Calculated properties

| crystal | case | method | remark | result |
|---|---|---|---|---|
| amorphous In-Ga-Zn oxide (In:Ga:Zn = 2:1:1) | O atom (bonded to 3 In and 1 Zn; 3.10 Å from the defect) at interstitial H (charge -1; as H on metal; nearest metals Zn at 1.6 Å, In at 1.8 Å, In at 3.2 Å, In at 3.4 Å and Ga at 3.5 Å) | r2SCAN | such values missed their lab check; a learned potential made the glass; usually not the lowest form at this charge; includes a lasting rearrangement of the glass | ¹⁷O quadrupolar coupling constant C_Q 1.84 MHz; electric field gradient asymmetry parameter 0.71 |
| NH2 adsorbed on Ru(0001) precovered with 5.9 O per nm² | 1.02 nm² cell | RPBE//rev-vdW-DF2 | the same calculation in rev-vdW-DF2 missed its lab check on clean surfaces | E$_{f}$ (vs. NH$_{3}$(g), H$_{2}$(g)) 0.07 eV; change in E$_{ads}$ with respect to the pristine surface (positive = less strongly bound) 0.25 eV |
| gaseous SBr2 | name: sulfur dibromide | CCSD(T)//ωB97X-D3(BJ) | - | adiabatic ionization potential 9.21 eV |
| amorphous Ga-Zn oxide (Ga:Zn = 1:5) | Zn atom (bonded to 3 O; to 4 O without the defect; 2.64 Å from the defect) at an O vacancy (charge +2; the missing O was bonded to 1 Ga and 2 Zn; nearest metals Zn at 2.3 Å, Zn at 2.6 Å, Zn at 2.7 Å, Zn at 2.7 Å and Ga at 3.1 Å) | r2SCAN | not checked against measurements; a learned potential made the glass; includes a lasting rearrangement of the glass; without the cell's charged background, about 0.2 eV higher per unit of positive charge; with the core hole its sign may differ | Zn 1s XPS binding energy shift (initial-state approximation) referenced to the mean of all Zn sites in the defect-free film 0.71 eV; initial-state Zn 1s core-level binding energy shift relative to the same atom in the defect-free structure 1.10 eV |
| AlN(10-10), with one NH2 on each top Al and one H on each top N, after replacing 4.3 NH2 per nm² by F | 0.93 nm² cell | HSE06//r2SCAN+rVV10 | - | vacuum potential energy step change from the unmodified surface, relative to the deep-slab potential 1.45 eV |
| gas-phase reaction Al(C2H5)2(MeCp) → AlH(C2H5)(MeCp) + C2H4 | - | transition-state theory on PBE0-D3(BJ) with Lindemann falloff | the same calculation in ωB97M-V missed its lab check on main-group rates | log10 k(T, p) in s⁻¹ for T = 300 °C, p = 100 Pa, bath gas N$_{2}$ -1.4 |
| gaseous InCl(NEt2) | name: chloro(diethylamido)indium | ωB97M-V without VV10//ωB97X-D3(BJ) | not checked against measurements | mean static electronic polarizability ⟨α⟩ 18.0 Å³ |
| the gas-phase dissociative ionization e⁻ + HiPr-amd → CH3CHNC(CH3)NHCH(CH3)2⁺ + CH3 + 2 e⁻ | parent molecule: N,N'-diisopropylacetamidine | ωB97M-V//ωB97X-D3(BJ) | - | thermochemical reaction threshold ΔE(0 K) 8.35 eV |
| Y/Gd co-doped HfO$_{2}$ (3.12/3.12 cat.%, antipolar o-phase, Pbca) with 1.56% of its O sites vacant for charge balance | zero stress, one Hf$_{30}$YGdO$_{63}$ special quasirandom structure (SQS) | r2SCAN+rVV10 | not checked against measurements | ΔE relative to the polar Pca2_1 phase -14.3 meV per formula unit |
| gas-phase reaction Si(vinyl)F3 → SiF3 + vinyl | - | a collision-limit estimate on CCSD(T)//PBE0-D3(BJ) | not checked against measurements | log₁₀ of the upper-bound high-pressure-limit rate coefficient in s⁻¹ at 200 °C -30.7; log₁₀ of the upper-bound high-pressure-limit rate coefficient in s⁻¹ at 300 °C -22.1; log₁₀ of the upper-bound high-pressure-limit rate coefficient in s⁻¹ at 400 °C -16.0 |
| Si(100)-(2×1) with two H per dimer, one on each dimer atom | reaction Si-H* + Hf(MeCp)2Me(OMe) → Si-Hf(MeCp)2Me* + MeOH (Hf(MeCp)2Me(OMe) = methoxo(methyl)bis(methylcyclopentadienyl)hafnium), surface cell area 1.18 nm² | ωB97M-V//r2SCAN+rVV10 | not checked against measurements | ΔE$_{rxn}$ (separated reactants → adsorbed products) 0.47 eV; E(separated products) − E(separated reactants) 0.65 eV; desorption energy of the gaseous by-product 0.18 eV |
| Si–O bond cleavage in Si(OSiH$_{3}$)$_{3}$-OH (a cluster model of SiO$_{2}$) by HF together with H$_{3}$O⁺ in aqueous solution | associative route in 1 M pre-associated etchant with 3 extra explicit solvent waters | PBE0-D3(BJ)/SMD//B3LYP-D4 | this method missed its lab check | complexation free energy at 25 °C (reactant complex minus separated reactants) 19.8 kJ mol⁻¹; relative Gibbs free energy of TS1 (Si-F bond forming and 2 H transfers, 25 °C, separated reactants set to zero) 77.3 kJ mol⁻¹; Gibbs free energy of the first intermediate (adduct) relative to the separated reactants at 25 °C 55.7 kJ mol⁻¹; relative Gibbs energy of the adduct INT2 (25 °C, separated reactants as zero) 42.0 kJ mol⁻¹; Gibbs free energy change from the isolated reactants to transition state 3 (silicon–oxygen bond scission) at 25 °C 50.4 kJ mol⁻¹; ΔG$_{PC}$ relative to isolated reactants (T = 25 °C) 10.2 kJ mol⁻¹ |
| gaseous InHCl2 | name: dichlorohydridoindium | ωB97X-D3(BJ) | - | zero-point energy 0.229 eV |
| TeZn | point defect P$_{\mathrm{Zn}}$ | DD-RSH-CAM | - | most positive stable charge state 1 e; lowest thermodynamically stable charge state -3 e |
| amorphous InGaZnO4 with 6.9 OH per nm² | Ti atom (in Cl3Ti; bonded to 3 Cl, and to 2 O of the surface) of the adsorbed product of the step O-H* + TiCl4 → O-TiCl3* + HCl, coverage 0.86 per nm² | r2SCAN on r2SCAN+rVV10 geometries | one small patch, and a learned potential made the glass; the surface is metastable, as it has a lower form; the product may have lower forms; less sure, as electrons probably drifted into a level that the hole pulls down | final-state Bader charge of Ti, including the core-hole charge 1.87 e; increase in the adsorbate's Bader electron population with the core hole (an overestimate of the charge transfer) 0.62 |
| dissociative electron ionisation of an isolated SiF molecule (products: Si, F⁺, 2 e⁻) | - | CCSD(T)//ωB97X-D3(BJ) | not checked against measurements | thermochemical reaction threshold ΔE(0 K) 23.37 eV |